First-principles data

Calculations on Ga3 La1 Pt2 in No. 63 with r2SCAN yield a number of 5d electrons per lanthanum atom in filled states of 2.1, a La 5d-band center vs. E$_F$ (occupied states) of -2.73 eV, a number of 4f electrons per lanthanum atom in filled states of 0.2, a La 4f-band center vs. E$_F$ (occupied states) of -1.89 eV, a number of 5d electrons per platinum atom in filled states of 8.9 and a Pt 5d-band center vs. E$_F$ (occupied states) of -4.10 eV.
Calculations on C14H22N8O12 in P-1 with r2SCAN+rVV10 yield a number of 2p electrons per carbon atom in filled states of 2.8, a VBM-referenced center of mass of the occupied C 2p partial DOS of -5.33 eV, a number of 1s electrons per hydrogen atom in filled states of 0.6, a VBM-referenced center of mass of the occupied H 1s partial DOS of -6.20 eV, a number of 2p electrons per oxygen atom in filled states of 4.5 and a VBM-referenced center of mass of the occupied O 2p partial DOS of -2.93 eV.